Computed values

* BaPd2Pt2Ag in No. 44: SevenNet-0 (machine-learned potential) lowest optical phonon at the zone centre (negative if imaginary) 54.90 cm⁻¹
* L12 MnNi3 in No. 221: r2SCAN meta-GGA lowest optical phonon at the zone centre (negative if imaginary) 216.1 cm⁻¹